First-principles data

Calculations on NiCoO2 (P4/mmm) (temperature: 300, grain: 20) with Boltzmann equation in r2SCAN+U (remark: without scattering by spins) yield a κ<sub>l</sub>,avg (300 K, phonon BTE, r2SCAN+U) of 27.86 W/m·K, a lowest directional κ<sub>L</sub> at 300 K (r2SCAN+U, phonon BTE) of 25.94 W/m·K, a lattice thermal conductivity anisotropy κ<sub>max</sub>/κ<sub>min</sub> at 300 K (r2SCAN+U, BTE) of 1.18 and a mean phonon thermal conductivity κ<sub>ph</sub> at 300 K and 20 nm grain size calculated using r2SCAN with a Hubbard U correction of 9.5 W/m·K.